Calculated properties

Task: estimate the HSE06 result for a pair made of a substitutional P impurity at the Si site and the H interstitial ($\mathrm{P_{Si}}$–$\mathrm{H_{i}}$) in 3C-silicon carbide (3C host, spin-1/2 center in the +1 charge state, symmetry close to C_3v) (remark: this charge is never the stable one).
Answer: total spin-up minus spin-down population of the C atoms 0.30 electrons, total spin-up minus spin-down population of the H atoms 0.04 electrons, total spin-up minus spin-down population of the P atoms 0.38 electrons and total spin-up minus spin-down population of the Si atoms 0.28 electrons